formula & space group & system & method & remark & result & measured \\
\hline
trigonal ScAgS$_{2}$ & P3m1, trigonal & - & MS-PBEl & - & volume 21.3 Å³ per atom & - \\
tetragonal MoCuAl$_{2}$ & P4/mmm, tetragonal & +2.4% (100) biaxial strain, out-of-plane dimension fixed & PBEsol & - & density of states within about 0.2 eV of the Fermi level 0.695 states/eV per atom; mean Fermi velocity 3.086 10⁵ m/s; energy relative to the unstrained cell 16.35 meV/atom; mean in-plane stress, positive in tension 7.575 GPa & - \\
Mn5Ni & P63/mmc & - & r2SCAN & doubtful & density of states within about 0.4 eV of the Fermi level 0.980 states/eV per atom; spin polarisation near the Fermi level 9.52 %; largest spin moment on one atom 3.511 μB & - \\
orthoenstatite-type MgGeO$_{3}$ & - & -0.75% (001) biaxial strain & rigid-ion Morse (force field) & - & energy relative to the unstrained cell 0.714 meV/atom; mean in-plane stress, positive in tension -1.287 GPa & - \\
cubic AgBC$_{4}$N$_{4}$ & P$\bar{4}$3m, cubic & +1.6% (001) biaxial strain, out-of-plane dimension fixed & HSE06+BSE & - & binding energy of the lowest direct exciton 1.910 eV; energy of the lowest bright exciton 4.434 eV; onset of strong absorption (10 per μm) 4.289 eV; reflectance at 589 nm 5.733 %; refractive index at 589 nm 1.630 & - \\
tetragonal Au$_{4}$Ni & I4/mmm, tetragonal & using the Pd$_{4}$Ni cell parameters & LDA & - & calculated band gap 0.00 eV & - \\
cubic Pt$_{3}$Al & - & -2% (111) biaxial strain & v2-sregTM & - & calculated band gap 0.00 eV & - \\
tetragonal SnPb$_{4}$S$_{3}$Se$_{2}$ & I4/mmm, tetragonal & - & LDA & - & energy of formation -0.63 eV per atom & - \\
BaCrS2 & P4/nmm & +3% biaxial strain in the (001) plane, other dimensions held & PBEsol+DMFT & - & largest lasting moment of a d shell in the paramagnet 3.815 μB; largest instantaneous moment of a d shell 3.956 μB & - \\
orthorhombic Co$_{3}$Pd & Pmmn, orthorhombic & - & PBEsol & - & energy of formation 0.05 eV per atom & - \\
tetragonal La$_{2}$Mn$_{3}$ZnSi$_{4}$ & P$\bar{4}$m2, tetragonal & - & SevenNet-l3i5 (machine-learned potential) & - & elastic constant C44 50.88 GPa; Poisson's ratio (Hill average) 0.282; longitudinal speed of sound in a polycrystal 5.114 km/s; transverse speed of sound in a polycrystal 2.817 km/s; elastic Debye temperature 358.9 K & - \\
trigonal GeSb$_{4}$STe$_{6}$ & P$\bar{3}$m1, trigonal & - & r²SCAN+rVV10 & - & energy of formation -0.15 eV per atom & - \\
rhombohedral W$_{2}$MoSi$_{5}$C$_{8}$ & R3m, rhombohedral & - & PET-OMAD-S (machine-learned potential) & - & elastic constant C44 60.29 GPa; Poisson's ratio (Hill average) 0.318; longitudinal speed of sound in a polycrystal 7.245 km/s; transverse speed of sound in a polycrystal 3.741 km/s; elastic Debye temperature 557.4 K & - \\
orthorhombic CIF$_{3}$ & Cmc2$_{1}$, orthorhombic & +1.5% (010) biaxial strain & rev-vdW-DF2 & - & volume 20.9 Å³ per atom & - \\
Sr2HfBiO6 & P21/c & - & PBEsol & - & energy of formation -2.61 eV per atom & - \\
trigonal Li$_{2}$HfBr$_{6}$ & P$\bar{3}$1m, trigonal & - & vdW-DF & - & calculated band gap 3.17 eV & - \\
cubic Kr & Fm$\bar{3}$m, cubic & - & rVV10 & doubtful & hole mass (harmonic mean over directions) 1.599 m_e & - \\
CuAu-ordered CuInS$_{2}$ & P$\bar{4}$m2, tetragonal & +1.6% (001) biaxial strain & PBEsol & - & reflectance at 589 nm 25.51 %; refractive index at 589 nm 2.790; extinction coefficient at 589 nm 0.787; refractive index at 193 nm 1.795; extinction coefficient at 193 nm 1.737 & unstrained CuInS2 (chalcopyrite, I-42d): refractive index = 2.6 \\
In2HfC & P63/mmc & - & PBEsol & without LO-TO splitting & top optical phonon 399 cm⁻¹ & - \\
vacancy-ordered double perovskite Cs2TeBr6 & Fm-3m & -0.75% uniaxial strain along [001] & HSE06 & - & mean electron mass 0.48 electron masses & - \\
tetragonal Y$_{2}$MnAl$_{4}$Ge$_{2}$ & I4/mmm, tetragonal & - & PBEsol & - & energy of formation -0.55 eV per atom & - \\
hexagonal AuCuIn$_{2}$ & P$\bar{6}$m2, hexagonal & - & PET-OMat-S (machine-learned potential) & without LO-TO splitting & top optical phonon 168 cm⁻¹ & - \\
triclinic C$_{20}$H$_{24}$N$_{4}$O$_{10}$ & P$\bar{1}$, triclinic & - & mTASK & doubtful & mean electron mass 8.10 electron masses & - \\
wurtzite-stannite Ag$_{2}$HgSnSe$_{4}$ & - & - & r2SCAN & - & longest distance from Hg to its first shell of neighbours 2.721 Å & - \\